Q: What does r2SCAN meta-GGA give for an O vacancy with added H near the interface of SiO2 on 4H-SiC(11-20) (0.6 Å into the a-SiO2 from interface 1) (remark: one site in one model; the passivant doesn't stay bonded at the defect; this method missed its lab check)?
A: The r(O-H) at charge +1 is 1.009 Å, the harmonic O–H stretching wavenumber in charge state +1 is 2879 cm⁻¹, the anharmonic ν(O-H), q = +1 is 2397 cm⁻¹, the harmonic O–D stretching frequency, charge state +1 is 2096 cm⁻¹ and the anharmonic O-deuterium stretching vibrational frequency in the +1 charge state is 1853 cm⁻¹.

Q: What does DD-r2SCAN give for the complex formed by substitutional F on the O site and substitutional N on the O site in ferroelectric orthorhombic hafnia (global-minimum configuration found for each charge state) (remark: not checked against measurements)?
A: The lowest principal elastic dipole moment at charge 0 (positive sign: defect expands the lattice) is -1.4 eV, the middle principal value of the elastic dipole tensor Pij at q = 0 (positive = expands the crystal) is 5.4 eV and the maximum eigenvalue of the elastic dipole tensor Pij for q = 0 (positive = expansive) is 6.4 eV.

Task: estimate the harmonic transition-state theory on RPBE//rev-vdW-DF2 result for *AlH(CH3)Cl → *AlH(CH3) + *Cl on the Al/Rh-terminated RhAl(110) facet (remark: a bond is so stretched that an adsorbate may be little more than its pieces).
Answer: log10 of the reverse rate coefficient in s⁻¹ per surface site at 300 °C, for unit coverages of the reacting species 12.0

Q: What does r2SCAN meta-GGA give for an O atom (bonded to 1 In and 2 Ga; 3.18 Å from the defect) at an O vacancy holding one H (charge +1; as H on metal; the missing O was bonded to 1 In, 1 Ga and 1 Zn; nearest metals Ga at 2.0 Å, In at 2.1 Å, Zn at 2.7 Å, In at 3.1 Å and Ga at 3.4 Å) in amorphous InGaZnO4 cooled from the melt at 270 K/ps (remark: not checked against measurements; a learned potential made the glass; without the cell's charged background, about 0.2 eV higher per unit of positive charge; with the core hole its sign may differ)?
A: The initial-state O 1s binding energy relative to the average for oxygen in the defect-free film is 0.10 eV and the O 1s binding energy shift without final-state effects, relative to the same atom in the absence of the defect is 0.10 eV.